Computed values

1. LaCl3(10-10), reaction La(hfac)3* → La vacancy + La(hfac)3(g) at a top La atom (originally bonded to 8 Cl), 1.96 nm² cell: rev-vdW-DF2//r²SCAN+rVV10 (remark: not checked against measurements; a state may be metastable) desorption energy (E_des) of the etch product 3.22 eV
2. amorphous HfF4, reaction Hf(py)* + 4 F* → Hf vacancy + HfF4(py)(g) (py = pyridine) at a top Hf atom (originally bonded to 6 F), A = 1.39 nm² per surface cell: HSE06-D3(BJ)//r²SCAN+rVV10 (remark: not checked against measurements; one site of one small amorphous model) desorption energy (E_des) of the etch product 3.37 eV
3. fluorinated wurtzite ZnO(10-10), with 11.9 F per nm², reaction Zn(OCH3)2* → Zn vacancy + Zn(OCH3)2(g) at a top Zn atom (originally bonded to 4 F and 1 O), 1.34 nm² cell: RPBE//r²SCAN+rVV10 (remark: not checked against measurements; the surface is metastable, as it has a lower form) desorption energy (E_des) of the etch product 1.37 eV
4. (11-20) surface of α-AlF3, reaction Al(CO)* + 3 F* → Al vacancy + AlF3(CO)(g) at a top Al atom (originally bonded to 5 F), A = 1.39 nm² per surface cell: r²SCAN+rVV10 (remark: not checked against measurements) desorption energy (E_des) of the etch product 4.41 eV
5. fluorinated α-Al2O3(0001), with 10.2 F per nm², reaction Al(TMEDA)* + 3 F* → Al vacancy + AlF3(TMEDA)(g) (TMEDA = tetramethylethylenediamine) at a top Al atom (originally bonded to 3 F and 3 O), in a rebuilt form of the surface, 1.37 nm² cell: RPBE//r²SCAN+rVV10 (remark: not checked against measurements; the starting site has a lower form; the surface has many rebuilt forms, and lower ones may exist) desorption energy (E_des) of the etch product 1.66 eV
6. (100) facet of HfF4, reaction Hf(hfac)3* + F* → Hf vacancy + HfF(hfac)3(g) at a top Hf atom (originally bonded to 6 F), A = 1.52 nm² per surface cell: rev-vdW-DF2//r²SCAN+rVV10 (remark: not checked against measurements; a state may be metastable; crowded by its periodic images) desorption energy (E_des) of the etch product 1.89 eV
7. (0001) facet of LaF3, reaction La(OCH3)3* → La vacancy + La(OCH3)3(g) at a top La atom (originally bonded to 9 F), A = 1.33 nm² per surface cell: RPBE//r²SCAN+rVV10 (remark: not checked against measurements) desorption energy (E_des) of the etch product 2.52 eV
8. amorphous-phase HfO2, θ(F) = 6.7 nm⁻², reaction Hf(OCH3)2* + 2 F* → Hf vacancy + HfF2(OCH3)2(g) at a top Hf atom (originally bonded to 5 F and 1 O), A = 1.19 nm² per surface cell: ωB97M-V//r²SCAN+rVV10 (remark: not checked against measurements; one patch of a glass that a learned potential made; the surface is metastable, as it has a lower form) desorption energy (E_des) of the etch product 5.23 eV
9. InF3(01-12), reaction InI2* + F* → In vacancy + InFI2(g) at a top In atom (originally bonded to 6 F), 1.17 nm² cell: rev-vdW-DF2//r²SCAN+rVV10 (remark: not checked against measurements; a state may be metastable) desorption energy (E_des) of the etch product 3.10 eV
10. (110) facet of ZnF2, reaction Zn(OCH3)* + F* → Zn vacancy + ZnF(OCH3)(g) at a top Zn atom (originally bonded to 5 F), A = 1.65 nm² per surface cell: ωB97M-V//r²SCAN+rVV10 (remark: not checked against measurements) desorption energy (E_des) of the etch product 4.24 eV
11. NiCl2(10-14) surface with one added formula unit of NiCl2, reaction Ni(PMe3)2* + 2 Cl* → NiCl2(PMe3)2(g) at the added Ni atom (originally bonded to 4 Cl), A = 1.44 nm² per surface cell: r²SCAN+rVV10 (remark: not checked against measurements; another spin state is close in energy) desorption energy (E_des) of the etch product 1.81 eV
12. (10-14) facet of MgCl2, reaction Mg(NMe3)2* + 2 Cl* → Mg vacancy + MgCl2(NMe3)2(g) at a top Mg atom (originally bonded to 5 Cl), A = 1.56 nm² per surface cell: rev-vdW-DF2//r²SCAN+rVV10 (remark: not checked against measurements; a state may be metastable) desorption energy (E_des) of the etch product 1.85 eV
13. CoCl2(10-14) surface with one added formula unit of CoCl2, reaction Co(TMEDA)* + 2 Cl* → CoCl2(TMEDA)(g) (TMEDA = tetramethylethylenediamine) at the added Co atom (originally bonded to 4 Cl), A = 1.49 nm² per surface cell: HSE06-D3(BJ)//r²SCAN+rVV10 (remark: not checked against measurements) desorption energy (E_des) of the etch product 1.71 eV
14. fluorinated anatase TiO2(101) (10.3 F nm⁻²), reaction Ti(acac)* + 3 F* → Ti vacancy + TiF3(acac)(g) at a top Ti atom (originally bonded to 4 O and 2 F), A = 1.16 nm² per surface cell: rev-vdW-DF2//r²SCAN+rVV10 (remark: not checked against measurements) desorption energy (E_des) of the etch product 3.05 eV
15. clean In2O3(111) slab with the bixbyite structure, reaction InCl3(NH3)* + 3 H* (on O) → In vacancy holding 3 H + InCl3(NH3)(g) at a top In atom (originally bonded to 5 O), A = 1.78 nm² per surface cell: r²SCAN+rVV10 (remark: not checked against measurements; a state may be metastable; the last uptake includes an O atom's return to its site) desorption energy (E_des) of the etch product 2.99 eV
16. Ru(0001) surface with an adatom, reaction Ru(CO)3* → Ru(CO)3(g) at the added Ru atom (originally bonded to 3 Ru), A = 1.57 nm² per surface cell: rev-vdW-DF2//r²SCAN+rVV10 (remark: not checked against measurements; a state may be metastable; its electronic state is in doubt) desorption energy (E_des) of the etch product 3.81 eV
17. fluorinated β-Ga2O3(010), with 11.6 F per nm², reaction Ga(OiPr)3* → Ga vacancy + Ga(OiPr)3(g) at a top Ga atom (originally bonded to 3 F and 2 O), 1.37 nm² cell: RPBE//r²SCAN+rVV10 (remark: not checked against measurements; a state may be metastable; the surface is metastable, as it has a lower form) desorption energy (E_des) of the etch product 1.22 eV
18. pristine MgO(100) surface, reaction Mg(CF3COO)2* + 2 H* (on O) → Mg vacancy holding 2 H + Mg(CF3COO)2(g) at a top Mg atom (originally bonded to 5 O), A = 1.41 nm² per surface cell: ωB97M-V//r²SCAN+rVV10 (remark: not checked against measurements; a state may be metastable) desorption energy (E_des) of the etch product 3.72 eV
19. amorphous AlOF, reaction Al(NMe2)* + 2 F* → Al vacancy + AlF2(NMe2)(g) at a top Al atom (originally bonded to 4 F and 2 O), after surface restructuring, in a cell of 1.39 nm²: r²SCAN+rVV10 (remark: not checked against measurements; one site of one small amorphous model) desorption energy (E_des) of the etch product 5.69 eV
20. (001) facet of SnF4, reaction Sn(py)* + 4 F* → Sn vacancy + SnF4(py)(g) (py = pyridine) at a top Sn atom (originally bonded to 6 F), A = 1.65 nm² per surface cell: HSE06-D3(BJ)//r²SCAN+rVV10 (remark: not checked against measurements) desorption energy (E_des) of the etch product 4.39 eV
21. pristine hexagonal La2O3(0001), reaction La(HCOO)3* + 3 H* (on O) → La vacancy holding 3 H + La(HCOO)3(g) at a top La atom (originally bonded to 6 O), A = 1.20 nm² per surface cell: RPBE//r²SCAN+rVV10 (remark: not checked against measurements) desorption energy (E_des) of the etch product 1.56 eV
22. Ir(111) surface with an adatom, reaction IrCl2(PMe3)* → IrCl2(PMe3)(g) at the added Ir atom (originally bonded to 3 Ir), A = 1.59 nm² per surface cell: RPBE//r²SCAN+rVV10 (remark: not checked against measurements; a state may be metastable) desorption energy (E_des) of the etch product 1.91 eV
23. fluorinated bixbyite Y2O3(111) with 3.1 F/nm², reaction Y(HCOO)* + 2 F* → Y vacancy + YF2(HCOO)(g) at a top Y atom (originally bonded to 3 O and 3 F), A = 1.94 nm² per surface cell: RPBE//r²SCAN+rVV10 (remark: not checked against measurements; a state may be metastable) desorption energy (E_des) of the etch product 5.30 eV
24. (-111) face of β-ZrF4, reaction Zr(PMe3)2* + 4 F* → Zr vacancy + ZrF4(PMe3)2(g) at a top Zr atom (originally bonded to 6 F), A = 1.80 nm² per surface cell: RPBE//r²SCAN+rVV10 (remark: not checked against measurements; a state may be metastable) desorption energy (E_des) of the etch product -0.67 eV